At the DFT (PBEsol) level, chalcopyrite copper gallium telluride (I-42d, No. 122) (+1.5% uniaxial strain along [001]) shows an E(ε) − E(0) of 0.896 meV/atom and a σ_uniaxial (tensile > 0) of 0.726 GPa.
At the DFT (r2SCAN) level, ZrRhBi (F-43m, No. 216) (-2% biaxial strain in the (001) plane) shows an E(ε) − E(0) of 12.69 meV/atom and a direction-averaged in-plane stress σip (positive for tension) of -4.729 GPa.
At the rVV10 level, tin monoxide (Pmn2₁, No. 31) (+3.6% shear strain between [100] and [001]) shows an E(ε) − E(0) of 1.697 meV/atom and a shear stress of 0.762 GPa.
At the DFT (r2SCAN) level, MoSnO₄ (P2₁3, No. 198) (-1.5% biaxial strain in the (001) plane) shows an E(ε) − E(0) of 1.265 meV/atom and a direction-averaged in-plane stress σip (positive for tension) of -0.840 GPa.
At the DFT (PBEsol) level, Ag₂HgGeSe₂Te₂ (Fmm2, No. 42) (+1.5% uniaxial strain along [100]) shows an E(ε) − E(0) of 0.636 meV/atom and a σ_uniaxial (tensile > 0) of 0.474 GPa.
At the DFT (r2SCAN) level, ringwoodite (magnesium orthosilicate) (+3% uniaxial strain along [111], other dimensions held) shows an E(ε) − E(0) of 9.180 meV/atom and a σ_uniaxial (tensile > 0) of 10.87 GPa.
At the DFT-LDA level, CaGe₃S₄ (Pm, No. 6) (-2.4% biaxial strain in the (010) plane) (remark: doubtful: the cells may differ in a second way, such as a distortion that only some of them made, so their differences needn't come from the stated change) shows an E(ε) − E(0) of 2.176 meV/atom.
At the r2SCAN+D3(BJ) level, ordered Zr₀.₅Ti₀.₅PtSi (P-4m2, No. 115) (-1.6% biaxial strain in the (100) plane) shows an E(ε) − E(0) of 9.142 meV/atom and a direction-averaged in-plane stress σip (positive for tension) of -5.305 GPa.
According to DFT (r2SCAN), delta-TaNO (-1.5% biaxial strain in the (001) plane) has an E(ε) − E(0) of 7.124 meV/atom and a direction-averaged in-plane stress σip (positive for tension) of -5.545 GPa.
According to DFT (r2SCAN), alpha-strontium metasilicate (-0.8% biaxial strain in the (100) plane) has an E(ε) − E(0) of 0.976 meV/atom and a direction-averaged in-plane stress σip (positive for tension) of -1.326 GPa.
According to PBEsol+D3, epsilon-indium(III) sulfide (-3% biaxial strain in the (11-20) plane) has an E(ε) − E(0) of 14.01 meV/atom and a direction-averaged in-plane stress σip (positive for tension) of -3.505 GPa.
According to MACE-MPA-0 (machine-learned potential), Fe7Ga (I4/mmm) (-1.5% biaxial strain in the (110) plane) has an E(ε) − E(0) of 3.553 meV/atom and a direction-averaged in-plane stress σip (positive for tension) of -3.053 GPa.
At the HISS level, CuGePS (R3m, No. 160) (+1.12% shear strain between [1-100] and [11-20]) shows an E(ε) − E(0) of 0.398 meV/atom and a shear stress of 0.611 GPa.
At the DFT (PBEsol) level, aluminum tetraoxycarbide (Cmc2₁, No. 36) (+2.25% uniaxial strain along [001], other dimensions held) shows an E(ε) − E(0) of 3.992 meV/atom and a σ_uniaxial (tensile > 0) of 4.552 GPa.
According to PET-MAD-S 1.6 (machine-learned potential), face-centered cubic gold (+3% uniaxial strain along [001], other dimensions held) has an E(ε) − E(0) of 6.816 meV/atom and a σ_uniaxial (tensile > 0) of 4.014 GPa.
At the DFT (r2SCAN) level, ordered Sn₀.₁₂₅Si₀.₈₇₅ (P-4m2, No. 115) (+1% biaxial strain in the (001) plane, other dimensions held) shows an E(ε) − E(0) of 2.727 meV/atom and a direction-averaged in-plane stress σip (positive for tension) of 1.975 GPa.
According to PET-OMat-S (machine-learned potential), Ga₂B₄As₃Sb₃ (P3m1, No. 156) (-1% biaxial strain in the (0001) plane) has an E(ε) − E(0) of 2.385 meV/atom and a direction-averaged in-plane stress σip (positive for tension) of -2.011 GPa.
At the DFT (PBEsol) level, CdZn₅S₄Se₂ (P3m1, No. 156) (+1.12% shear strain between [11-20] and [1-100]) shows an E(ε) − E(0) of 0.230 meV/atom and a shear stress of 0.314 GPa.
According to DFT (r2SCAN), AuCu I (-2.4% uniaxial strain along [001]) (remark: doubtful: the k-mesh, or the interpolation on it, may be too coarse) has an E(ε) − E(0) of 1.726 meV/atom and a σ_uniaxial (tensile > 0) of -0.238 GPa.
According to DFT (PBEsol), YScAl2N4 (C2/m) (+2.4% biaxial strain in the (010) plane) has an E(ε) − E(0) of 14.99 meV/atom and a direction-averaged in-plane stress σip (positive for tension) of 9.015 GPa.
According to DFT (PBEsol), BaCaBi2O4I2 (Amm2) (+3% biaxial strain in the (001) plane, other dimensions held) has an E(ε) − E(0) of 16.01 meV/atom and a direction-averaged in-plane stress σip (positive for tension) of 3.508 GPa.
According to rigid-ion Morse (force field), alpha-quartz GeO2 (P3121) (-1.5% biaxial strain in the (0001) plane) has an E(ε) − E(0) of 0.939 meV/atom and a direction-averaged in-plane stress σip (positive for tension) of -0.622 GPa.
At the DFT (r2SCAN) level, Sc2S3 (R-3c) (+0.8% biaxial strain in the (11-20) plane) shows an E(ε) − E(0) of 1.152 meV/atom and a direction-averaged in-plane stress σip (positive for tension) of 1.078 GPa.
According to PBEsol+D3(BJ), Ga2AlP2As (P3m1) (+1.2% biaxial strain in the (0001) plane) has an E(ε) − E(0) of 3.425 meV/atom and a direction-averaged in-plane stress σip (positive for tension) of 2.158 GPa.
According to PET-OMAD-S (machine-learned potential), MgCoGe (P4/nmm, No. 129) (+1.5% biaxial strain in the (001) plane) has an E(ε) − E(0) of 3.847 meV/atom and a direction-averaged in-plane stress σip (positive for tension) of 2.729 GPa.
According to PET-MAD-S 1.6 (machine-learned potential), Pt (Fm-3m) (+3% uniaxial strain along [111]) has an E(ε) − E(0) of 4.612 meV/atom and a σ_uniaxial (tensile > 0) of 3.310 GPa.
At the MS2 level, SrLaPSe (R3m, No. 160) (+0.8% biaxial strain in the (0001) plane) shows an E(ε) − E(0) of 1.188 meV/atom and a direction-averaged in-plane stress σip (positive for tension) of 0.844 GPa.
At the PET-MAD-S 1.6 (machine-learned potential) level, Mo (Im-3m) (-1.5% uniaxial strain along [001]) shows an E(ε) − E(0) of 2.907 meV/atom and a σ_uniaxial (tensile > 0) of -3.943 GPa.
According to DFT (PBEsol), ordered In₀.₂Al₀.₈As₀.₂Sb₀.₈ (R3m, No. 160) (+1.5% uniaxial strain along [11-20], other dimensions held) has an E(ε) − E(0) of 1.784 meV/atom and a σ_uniaxial (tensile > 0) of 1.321 GPa.
At the DFT-LDA level, K₂CdSnS₄ (I-42m, No. 121) (+1.5% biaxial strain in the (110) plane, other dimensions held) shows an E(ε) − E(0) of 2.719 meV/atom and a direction-averaged in-plane stress σip (positive for tension) of 1.191 GPa.
According to PBEsol+D3(BJ)-ATM+SOC, cubic barium disilicide (+2.4% biaxial strain in the (001) plane, other dimensions held) has an E(ε) − E(0) of 11.61 meV/atom and a direction-averaged in-plane stress σip (positive for tension) of 3.081 GPa.
At the DFT (r2SCAN) level, wurtzite boron nitride (+2.4% uniaxial strain along [11-20], other dimensions held) shows an E(ε) − E(0) of 9.488 meV/atom and a σ_uniaxial (tensile > 0) of 21.60 GPa.